Computed values

compound	space group	functional	absorption of a small sphere in water (400 to 700 nm) [μm²/μm³]	absorption of a small sphere in water (700 to 1350 nm) [μm²/μm³]
VMnCo<sub>4</sub>Si<sub>2</sub>	No. 166	r²SCAN	6.5	3.5
RhIrPt<sub>2</sub>	No. 129	r²SCAN	7.9	1.5
SrPd<sub>5</sub>As<sub>3</sub>	No. 63	r²SCAN	23	5.8
Sc<sub>2</sub>InC	No. 166	r²SCAN	17	6.2
TcIr	No. 187	r²SCAN	6.0	3.5
Ca<sub>2</sub>LaSbN	No. 123	r²SCAN	6.3	19
ZnGa2Sn2	P4/mbm	r²SCAN	6.8	1.0
Ti3CrAl2	Cmmm	r²SCAN	10	3.0
Sc2Ru5ZnB2	P4/mbm	r²SCAN	15	5.4
Mg<sub>3</sub>Cu<sub>4</sub>Ge<sub>4</sub>	No. 71	r²SCAN	14	5.7
NbW5Mo6	Immm	r²SCAN	9.9	4.2
La<sub>3</sub>HfN<sub>4</sub>	No. 65	r²SCAN	10	20
Ni<sub>5</sub>AlSi<sub>2</sub>	No. 55	r²SCAN	22	5.7
NbC	No. 194	r²SCAN	15	3.8
Sr3Ag3Au2	Cmcm	r²SCAN	32	7.3
monoclinic Ce<sub>3</sub>Al	-	r²SCAN	13	3.7
Sc<sub>2</sub>Rh<sub>12</sub>P<sub>7</sub>	No. 174	r²SCAN	12	5.1
Sr<sub>2</sub>ZnPtO<sub>6</sub>	No. 148	r²SCAN	8.0	12
ZnSc<sub>4</sub>N<sub>3</sub>	No. 194	r²SCAN	22	12
YTaRu<sub>2</sub>	No. 123	r²SCAN	10	4.6
KSrPd<sub>4</sub>	No. 216	r²SCAN	22	4.8
Pd<sub>4</sub>SnTe<sub>5</sub>	No. 12	r2SCAN+rVV10	19	4.8
Sr<sub>2</sub>MgRh<sub>3</sub>Zn<sub>4</sub>	No. 115	r²SCAN	20	5.7
UFeSi	Pnma	r²SCAN	13	3.9